Calculated properties

clean Si(001)-2×1, reaction C2H4(g) → C2H4* (addition to dangling bonds; one C atom bonds to each site) at neighbouring atoms of two dimers in one row (bare Si and bare Si), 2.36 nm² cell
functional: r²SCAN+rVV10
remark: a state with two lone dangling bonds may have a lower, spin-polarized form
zero-point correction to the reaction energy (from the separated reactants to the product): 0.11 eV

Si₀.₅Ge₀.₅(100)-(2×1):H (one H per dimer atom), etch step (*Ge)(*GeH)(*Si)SiH + F2(g) → (*GeH)(*Si)SiHF + *GeF (F2 breaking the Si-Ge back bond), at the Si that starts bonded to H at 1.49, Si at 2.36, Ge at 2.40 and Ge at 2.45 Å, whose 2.40 Å bond breaks, 1.22 nm² cell
functional: r²SCAN+rVV10
remark: one random arrangement of the alloy
zero-point correction to the reaction energy (from the separated reactants to the product): 0.07 eV